Computed values

Task: estimate the HSE06 result for a neutral selenium monovacancy in potassium scandium bismuth selenide K2Sc2Bi2Se (I4/mmm) (35-atom cell, from the pure elements) (remark: doubtful: it includes the strain energy of another functional's geometry).
Answer: formation enthalpy 3.60 eV

Q: What does PBEsol give for a neutral magnesium monovacancy in ordered Mg0.25Hg0.75Te (Pmn21) (32-atom cell, from the pure elements)?
A: The formation enthalpy is 2.85 eV.

Q: What does HSE06 give for a neutral C interstitial in Hf3Nb3TiC7 (Cm) (42-atom cell, from the pure elements) (remark: doubtful: it includes the strain energy of another functional's geometry)?
A: The formation enthalpy is 3.27 eV.

Task: estimate the HSE06 result for a neutral native fluorine interstitial in cesium cadmium nickel fluoride Cs2CdNiF6 (Fm-3m) (30-atom cell, from the pure elements) (remark: not the ground state; doubtful: it includes the strain energy of another functional's geometry).
Answer: formation enthalpy 1.90 eV